DFT results

formula, space group, case, method, density of states at the Fermi level [states/(eV atom)]
RhAl, Pm-3m, "free-standing 1.84 nm diameter [100] nanowire, 60 atoms per repeat, as Al30Rh30", PBEsol on rescaled r2SCAN geometries, 0.210